First-principles data

compound & case & method & remark & ¹⁷O C_Q [MHz] \\
\hline
amorphous InGaZnO4 with a low mass density of 5.24 g cm⁻³ & O atom (bonded to 1 In and 2 Ga; 2.91 Å from the defect) at an O vacancy holding one H (charge +1; as H on metal; the missing O was bonded to 1 Ga and 2 Zn; nearest metals Ga at 1.9 Å, Zn at 2.1 Å, Zn at 2.2 Å, Zn at 3.0 Å and Ga at 3.0 Å) & HSE06 on r²SCAN geometries & such values missed their lab check; a learned potential made the glass; includes a lasting rearrangement of the glass & 6.13 \\